Simulation summary

| compound | space group | case | method | remark | result | observed |
|---|---|---|---|---|---|---|
| Ti6GeSi | P-4 | (120) surface | r2SCAN | - | surface energy 1.97 J/m^2 | - |
| ordered Hf0.8Ti0.2N | I4/m, #87 | - | r2SCAN | - | elastic shear modulus 169 GPa; E-modulus 420 GPa | - |
| lanthanum thorium aluminum nitride (La9ThAl2N5) | P4/mmm, #123 | - | PBEsol | - | formation energy -0.98 eV per atom | - |
| K4MnNb2Te8 | P-1 | - | r2SCAN+rVV10 | - | mass density 4.15 g/cm3; decomposition energy (negative if stable) 82 meV atom⁻¹; E_coh per atom 3.49 eV per atom | - |
| rhodium thorium oxide (Rh2Th2O7) | Fd-3m, #227 | (331) surface | r2SCAN | may be polar | surface energy 1.08 J/m^2 | - |
| Na2Ba4Ca3MgB6N12 | C2/m | (111) surface | r2SCAN | may be polar | surface energy 1.05 J/m^2 | - |
| W2MoCl6 | Cmce | - | r2SCAN+rVV10 | - | mass density 5.06 g/cm3; decomposition energy (negative if stable) 11 meV atom⁻¹; E_coh per atom 4.41 eV per atom | - |
| nickel iridium phosphide (NiIrP) | P4/nmm, #129 | - | r2SCAN | - | formation energy -0.49 eV per atom | - |
| indium telluride (In3Te4) | R-3m, #166 | - | r2SCAN+rVV10 | - | energy of exfoliation 18.3 meV/Å^2; non-dispersion part of the exfoliation energy 4 meV/Å^2 | - |
| BiCuSc2Mo6O24 | P2_1, #4 | - | r2SCAN | - | V/N 16.5 Å^3/atom | - |
| actinium tantalum oxide (AcTaO4) | P2/c, #13 | (010) surface | r2SCAN+rVV10 | - | surface energy 0.86 J/m^2 | - |
| LiAlSiO4 | Pnma, #62 | - | r2SCAN | - | mass density 3.31 g/cm3; decomposition energy (negative if stable) 50 meV atom⁻¹; E_coh per atom 6.02 eV per atom | LiAlSiO4 (low eucryptite, trigonal): density = 2.67 g/cm³ (293 K) |
| tin arsenide (Sn4As3) | R-3m, #166 | - | r2SCAN+rVV10 | - | total magnetic moment per atom 0.00 Bohr magnetons per atom | - |
| Pr3Nd2Pt2Bi intermetallic | I-42m, #121 | - | r2SCAN | 4f moments left out | total magnetic moment per atom 0.00 Bohr magnetons per atom | - |
| Ta14HgTe2Se2 | P-4m2, #115 | - | r2SCAN+rVV10 | - | bulk modulus B 54 GPa | - |
| manganese iridium silicide (MnIrSi2) | Fm-3m, #225 | - | r2SCAN | - | calculated VBM–CBM gap 0.00 eV | - |
| titanium tin oxide (TiSn3O8) | Pmm2, #25 | - | r2SCAN | - | mass density 6.27 g/cm3; decomposition energy (negative if stable) 21 meV atom⁻¹; E_coh per atom 5.31 eV per atom | - |
| Co3CuGa4 | R3 | - | r2SCAN+rVV10 | - | formation energy -0.13 eV per atom | - |
| indium gallium sulfide (InGaS3) | Pnnm, #58 | - | r2SCAN+rVV10 | - | bulk modulus B 39 GPa | - |
| ordered MgSe0.8125S0.1875 | P6_3/mmc, #194 | - | r2SCAN | - | total magnetic moment per atom 0.00 Bohr magnetons per atom | - |
| RbSc3Ta2W2O16 | C2/c, #15 | (100) surface | HSE06, as a correction to r2SCAN | - | HSE06 electron affinity -0.89 eV; IP (HSE06, most stable facet) 4.08 eV | - |
| La8PdTa6TeO32 | P1, #1 | - | r2SCANh | - | calculated smallest direct gap 2.32 eV; mass density 7.50 g/cm3 | - |
| Ba2CaB2N4 | C2/m, #12 | - | r2SCAN+rVV10 | - | total magnetic moment per atom 0.00 Bohr magnetons per atom | - |
| Mg6Zn7InTe7Se7 | P1 | (001) surface | r2SCAN | may be polar | surface energy 0.45 J/m^2 | - |